DFT results

KMo2O13P3 (space group C2/c, monoclinic)
functional: r2SCAN+U
number of electrons in occupied 3p states per K atom: 6.0
centroid of the occupied K 3p PDOS (E_VBM = 0): -12.23 eV
number of electrons in occupied 4d states per Mo atom: 3.5
centroid of the occupied Mo 4d PDOS (E_VBM = 0): -4.50 eV
number of electrons in occupied 3p states per P atom: 1.1
centroid of the occupied P 3p PDOS (E_VBM = 0): -6.32 eV

copper divanadate (space group C2/m, monoclinic)
functional: r2SCAN shifted to the HSE06 gap
direct absorption onset at α = 1 μm⁻¹: 3.53 eV
calculated onset–gap separation (E_onset − E_gap): 0.10 eV
direct absorption onset at α = 10 μm⁻¹: 3.55 eV
direct-transition absorption coefficient α(589 nm): 0.00 per μm
limiting efficiency of a 0.5-micrometre-thick solar cell based on the direct absorption spectrum: 1.1 %

Cs3InU3S8 (space group R-3m)
functional: HSE06
calculated Eg: 0.00 eV

Ta2RbSe4 (space group C2/m, monoclinic)
functional: r2SCAN+rVV10
number of electrons in occupied 4p states per Rb atom: 6.0
band center ε_4p − EF of occupied Rb states: -12.01 eV
number of electrons in occupied 5d states per Ta atom: 3.9
number of electrons in occupied 4p states per Se atom: 4.6
band center ε_4p − EF of occupied Se states: -3.41 eV

NpAc3Rb3S8 (space group R-3m, rhombohedral)
functional: r2SCAN+rVV10
Np atomic magnetic moment μ(Np): 2.96 Bohr magnetons

TiAgRbF6 (space group P312, trigonal)
functional: HSE06
calculated Eg: 4.66 eV

AuIrTa2 (space group P4/mmm, tetragonal)
functional: r²SCAN
mean Ta Bader volume: 13.8 Å³
mean Ir Bader volume: 18.6 Å³
mean Au Bader volume: 20.0 Å³

ordered ZrSn0.5Si0.5Te (space group P-4m2, tetragonal)
functional: r²SCAN
formation enthalpy: -0.80 eV atom⁻¹

ammonium tetrafluorogallate (space group I4/mcm, tetragonal)
functional: r2SCAN+rVV10
electron effective mass: 0.52 m_0

LaSe2H2Cl (space group P2_1/m, monoclinic)
functional: r²SCAN
main component Vzz of the EFG tensor at La: 3.50 ×10²¹ V/m²
La quadrupolar asymmetry parameter ηQ: 0.66
La quadrupolar coupling constant CQ (absolute value): 17.4 MHz
highest-frequency La NQR line: 3.56 MHz
main component Vzz of the EFG tensor at Cl: -4.01 ×10²¹ V/m²
Cl quadrupolar asymmetry parameter ηQ: 0.46

Bi4Rh6Mg (space group P-6m2, hexagonal)
functional: r²SCAN
mean interband ε″ (800–2500 nm): 33

Mo5VB4 (space group P4/m, tetragonal)
functional: r²SCAN
mean V Bader volume: 9.3 Å³
mean Mo Bader volume: 13.0 Å³
mean B Bader volume: 9.1 Å³

CuSc2Ge2 (space group C2/m, monoclinic)
functional: r²SCAN
formation enthalpy: -0.73 eV atom⁻¹

HfRhPt6 (space group P4/mmm)
functional: r²SCAN
magnetic moment: 0.24 μB/atom

LaBaAs2Se6 (space group P2_1/c, monoclinic)
functional: r2SCAN+rVV10
cell volume per atom: 27.3 Å³/atom

PbKSb (space group P6_3mc, hexagonal)
functional: r2SCAN+rVV10
electron effective mass: 0.26 m_0